Computed values

- (0 0 1)-oriented germanium surface, H-capped slab of thickness 14.4 Å: GGA-PBE slab thickness between the outermost non-H nuclei 12.82 Å, minimum interatomic distance excluding H atoms 2.469 Å
- (1 0 0)-oriented ordered Si₀.₅Ge₀.₅ surface (No. 119), H-capped slab of thickness 3.9 Å: GGA-PBEsol slab thickness between the outermost non-H nuclei 2.010 Å, minimum interatomic distance excluding H atoms 2.341 Å